At the DFT-LDA level, chalcopyrite CdSiAs2 (I-42d) shows a lowest optical phonon at the zone centre (negative if imaginary) of 47.61 cm⁻¹.

At the DFT (PBE) level, ordered Ge0.5Si0.5C (P-4m2) shows a theoretical band gap of 1.6 eV.